Task: estimate the HSE06 result for a (10-10) slab of Cu₅In in P-62m (7.9 Å film).
Answer: calculated VBM–CBM gap 0.00 eV

Task: estimate the HSE06 result for YAlCO in P63mc.
Answer: calculated VBM–CBM gap 2.23 eV